Ti5Al2C3 MAX phase, geometry optimized at the r²SCAN level by LAK -> ballistic conductance per unit area across the (0001) plane 0.146 ×10¹⁵ S/m², ballistic conductance per unit area across the (10-10) plane 0.489 ×10¹⁵ S/m², ballistic conductance per unit area across the (11-20) plane 0.468 ×10¹⁵ S/m², ballistic conductance per unit area across the (10-11) plane 0.488 ×10¹⁵ S/m²